PET-OMat-S+D3(BJ) (machine-learned potential) predicts that ordered Sb2Se0.5Te2.5 (No. 12) has a heat of formation of -0.16 eV per atom. PET-MAD-S 1.6 (machine-learned potential) predicts that In6P5As (Cm) has a heat of formation of -0.37 eV per atom. MACE-MPA-0 (machine-learned potential) predicts that Mg2BiSbN4 (I-4m2) has a heat of formation of 0.01 eV per atom. PET-OMAD-S+D3(BJ) (machine-learned potential) predicts that a sheet of HfZr3S12 has a heat of formation of -1.36 eV per atom. MACE-MPA-0 (machine-learned potential) gives Na2Li4InSb (No. 166) a heat of formation of -0.35 eV per atom. GGA-PBEsol gives beta-LiPb (No. 221) (remark: doubtful: it includes the strain energy of another functional's geometry) a heat of formation of -0.30 eV per atom. Experimentally, it has a formation enthalpy of -61.2 kJ/mol (β-brass type, 298 K). vdW-DF-cx predicts that InGaAl2O6 (No. 6) (remark: doubtful: it includes the strain energy of another functional's geometry) has a heat of formation of -2.39 eV per atom. GGA-PBEsol predicts that hexagonal Rb3Sb (P63/mmc) has a heat of formation of -0.37 eV per atom.